Relaxed structures from a DFT study of the gas-phase oxidative addition Pt(CH3)2(cod) + N2H4 → Pt(CH3)2(NH2)2(cod); cod: 1,5-cyclooctadiene

They can include metastable forms and fragments. Learned potentials proposed many of the starting structures.

A free molecule (10 C, 22 H, 2 N and 1 Pt atoms, singlet), relaxed in ωB97X-D3(BJ):
35
pbc="F F F"
Pt 0.262 -0.609 -0.642
C 1.334 -0.553 -2.363
H 1.324 0.48 -2.747
H 0.897 -1.215 -3.124
H 2.372 -0.863 -2.177
C 0.018 -2.598 -0.959
H 0.932 -3.049 -1.372
H -0.208 -3.081 0.006
H -0.811 -2.775 -1.659
C -1.537 -0.457 1.012
H -2.048 -1.39 0.749
C -0.39 -0.55 1.739
H -0.008 -1.544 1.981
C 0.282 0.617 2.438
H 0.775 0.226 3.34
H -0.503 1.301 2.793
C 1.343 1.395 1.63
H 2.3 0.87 1.728
H 1.473 2.397 2.078
C 1.063 1.561 0.155
H 1.944 1.63 -0.492
C -0.152 1.811 -0.407
H -0.194 2.021 -1.478
C -1.43 2.052 0.376
H -1.168 2.588 1.3
H -2.053 2.744 -0.21
C -2.293 0.814 0.702
H -2.951 1.049 1.558
H -2.94 0.611 -0.159
N -1.403 -0.219 -1.843
H -2.054 -0.994 -1.733
H -1.092 -0.316 -2.806
N 1.987 -1.142 0.409
H 2.779 -0.687 -0.041
H 2.149 -2.126 0.214
